DFT results

With r2SCAN shifted to the HSE06 gap, we obtain for tetragonal BiCu₂O₄ (space group I4₁/a) a refractive index at long wavelengths of 3.13, an electronic permittivity of 9.77, a refractive index at 589 nm of 3.45, a birefringence at long wavelengths of 0.675, a birefringence at 589 nm of 0.731 and an onset of direct absorption at 1 per μm of 1.53 eV.
With r2SCAN+rVV10 shifted to the HSE06 gap, we obtain for monoclinic C₉H₁₆O₅S (space group P2₁) a refractive index at long wavelengths of 1.63, an electronic permittivity of 2.65, a refractive index at 589 nm of 1.64, a birefringence at long wavelengths of 0.037, a birefringence at 589 nm of 0.039 and a Abbe number of 62.
Calculations on Th2N2Se (space group P-3m1) with r2SCAN shifted to the HSE06 gap yield a refractive index at long wavelengths of 2.64, an electronic permittivity of 6.98, a refractive index at 589 nm of 2.79, a birefringence at long wavelengths of 0.030, a birefringence at 589 nm of 0.038 and an onset of direct absorption at 1 per μm of 3.11 eV.
With r2SCAN+rVV10 shifted to the HSE06 gap, we obtain for CsMgBr3 (space group P63/mmc) a refractive index at long wavelengths of 1.78, an electronic permittivity of 3.16, a refractive index at 589 nm of 1.81, a birefringence at long wavelengths of 0.003, a birefringence at 589 nm of 0.002 and a Abbe number of 38.
Calculations on orthorhombic LaHf₂F₁₁ (space group Ibam) with r2SCAN shifted to the HSE06 gap yield a refractive index at long wavelengths of 1.49, an electronic permittivity of 2.21, a refractive index at 589 nm of 1.49, a birefringence at long wavelengths of 0.010, a birefringence at 589 nm of 0.011 and a Abbe number of 92.
Calculations on FeMoSbO6 (space group P42nm) with r2SCAN+U shifted to the HSE06 gap yield a refractive index at long wavelengths of 2.41, an electronic permittivity of 5.79, a refractive index at 589 nm of 2.75, a birefringence at long wavelengths of 0.039, a birefringence at 589 nm of 0.206 and an onset of direct absorption at 1 per μm of 2.00 eV.
Calculations on monoclinic Cs₂Sr₃Cl₈ (space group C2/m) with r2SCAN+rVV10 shifted to the HSE06 gap yield a refractive index at long wavelengths of 1.55, an electronic permittivity of 2.41, a refractive index at 589 nm of 1.57, a birefringence at long wavelengths of 0.007, a birefringence at 589 nm of 0.007 and a Abbe number of 48.
With r2SCAN shifted to the HSE06 gap with spin–orbit coupling, we obtain for monoclinic Ba₂Bi₂O₂Te₃ (space group C2/m) a refractive index at long wavelengths of 3.56, an electronic permittivity of 12.7, a refractive index at 589 nm of 4.40, a birefringence at long wavelengths of 1.650, a birefringence at 589 nm of 3.109 and an onset of direct absorption at 1 per μm of 1.06 eV.
Calculations on orthorhombic N₂O₃ (space group P2₁2₁2₁) with r2SCAN+rVV10 shifted to the HSE06 gap yield a refractive index at long wavelengths of 1.85, an electronic permittivity of 3.44, a refractive index at 589 nm of 1.99, a birefringence at long wavelengths of 0.175, a birefringence at 589 nm of 0.277 and a Abbe number of 5.4.
Calculations on tetragonal NdCdCr₂O₈ (space group I4̄m2) with r2SCAN+U shifted to the HSE06 gap yield a refractive index at long wavelengths of 2.22, an electronic permittivity of 4.93, a refractive index at 589 nm of 1.86, a birefringence at long wavelengths of 0.204, a birefringence at 589 nm of 1.956 and an onset of direct absorption at 1 per μm of 1.87 eV.
Calculations on monoclinic Ba₃Te₂F₂ (space group C2/m) with r2SCAN+rVV10 shifted to the HSE06 gap yield a refractive index at long wavelengths of 2.23, an electronic permittivity of 4.96, a refractive index at 589 nm of 2.39, a birefringence at long wavelengths of 0.146, a birefringence at 589 nm of 0.215 and a Abbe number of 8.6.
With r2SCAN shifted to the HSE06 gap, we obtain for Zn2InTaN4 (space group Pmn21) a refractive index at long wavelengths of 2.40, an electronic permittivity of 5.76, a refractive index at 589 nm of 2.49, a birefringence at long wavelengths of 0.053, a birefringence at 589 nm of 0.066 and a Abbe number of 21.
Calculations on monoclinic KRaSiO₃(OH) (space group P2₁) with r2SCAN shifted to the HSE06 gap yield a refractive index at long wavelengths of 1.63, an electronic permittivity of 2.67, a refractive index at 589 nm of 1.65, a birefringence at long wavelengths of 0.011, a birefringence at 589 nm of 0.011 and a Abbe number of 61.
Calculations on triclinic NaPbP₃O₉ (space group P1̄) with r2SCAN shifted to the HSE06 gap with spin–orbit coupling yield a refractive index at long wavelengths of 1.70, an electronic permittivity of 2.89, a refractive index at 589 nm of 1.72, a birefringence at long wavelengths of 0.040, a birefringence at 589 nm of 0.041 and a Abbe number of 45.
Calculations on orthorhombic Na₈As₂Po (space group Immm) with r2SCAN+rVV10 shifted to the HSE06 gap yield a refractive index at long wavelengths of 2.69, an electronic permittivity of 7.23, a refractive index at 589 nm of 3.01, a birefringence at long wavelengths of 0.104, a birefringence at 589 nm of 0.115 and an onset of direct absorption at 1 per μm of 0.94 eV.
With r2SCAN+rVV10 shifted to the HSE06 gap, we obtain for rhombohedral Cs₄La₃SmSe₈ (space group R3̄m) a refractive index at long wavelengths of 2.25, an electronic permittivity of 5.07, a refractive index at 589 nm of 2.40, a birefringence at long wavelengths of 0.088, a birefringence at 589 nm of 0.121 and a Abbe number of 10.
With r2SCAN shifted to the HSE06 gap, we obtain for rhombohedral Rb₄Nd₃ErO₈ (space group R3̄m) a refractive index at long wavelengths of 1.85, an electronic permittivity of 3.42, a refractive index at 589 nm of 1.88, a birefringence at long wavelengths of 0.077, a birefringence at 589 nm of 0.083 and a Abbe number of 37.
Calculations on triclinic C₁₂H₁₂Br₆N₆Re (space group P1̄) with r2SCAN+rVV10 shifted to the HSE06 gap yield a refractive index at long wavelengths of 1.94, an electronic permittivity of 3.78, a refractive index at 589 nm of 2.02, a birefringence at long wavelengths of 0.308, a birefringence at 589 nm of 0.350 and a Abbe number of 16.
With r2SCAN shifted to the HSE06 gap with spin–orbit coupling, we obtain for tetragonal K₂Pa₂O₅F₂ (space group I4/mmm) a refractive index at long wavelengths of 1.73, an electronic permittivity of 3.01, a refractive index at 589 nm of 1.76, a birefringence at long wavelengths of 0.076, a birefringence at 589 nm of 0.083 and a Abbe number of 37.
With r2SCAN+rVV10 shifted to the HSE06 gap, we obtain for monoclinic Er₄OsBr₄ (space group C2/c) a refractive index at long wavelengths of 2.85, an electronic permittivity of 8.11, a refractive index at 589 nm of 3.35, a birefringence at long wavelengths of 0.075, a birefringence at 589 nm of 0.429 and an onset of direct absorption at 1 per μm of 1.54 eV.
Calculations on Cs4CaSn3Cl12 (space group Im-3m) with r2SCAN+rVV10 shifted to the HSE06 gap yield a refractive index at long wavelengths of 1.99, an electronic permittivity of 3.97, a refractive index at 589 nm of 2.20, an onset of direct absorption at 1 per μm of 2.40 eV, a calculated onset above band gap of 0.01 eV and an onset of direct absorption at 10 per μm of 2.83 eV.
With r2SCAN+rVV10 shifted to the HSE06 gap, we obtain for Na3TaSe3S (space group R3m) a refractive index at long wavelengths of 1.76, an electronic permittivity of 3.11, a refractive index at 589 nm of 1.85, a birefringence at long wavelengths of 0.033, a birefringence at 589 nm of 0.048 and a Abbe number of 12.
Calculations on KLiCrCl6 (space group C2) with r2SCAN+U+rVV10 shifted to the HSE06 gap yield a refractive index at long wavelengths of 2.29, an electronic permittivity of 5.27, a refractive index at 589 nm of 1.57, a birefringence at long wavelengths of 0.527, a birefringence at 589 nm of 1.260 and an onset of direct absorption at 1 per μm of 1.34 eV.
Calculations on tetragonal BaBe₂N₂ (space group I4/mcm) with r2SCAN shifted to the HSE06 gap yield a refractive index at long wavelengths of 2.19, an electronic permittivity of 4.78, a refractive index at 589 nm of 2.29, a birefringence at long wavelengths of 0.112, a birefringence at 589 nm of 0.119 and an onset of direct absorption at 1 per μm of 3.10 eV.